{"formula": "hexagonal Nb4InC2Te", "sg": "P-6m2", "xc": "r²SCAN-L", "density of states within about 0.2 eV of the Fermi level [states/eV per atom]": 0.521}
{"formula": "A15 Mo3Sn", "sg": "Pm-3n", "case": "-1% isotropic strain within the (001) plane", "xc": "TM", "density of states within about 0.2 eV of the Fermi level [states/eV per atom]": 0.587}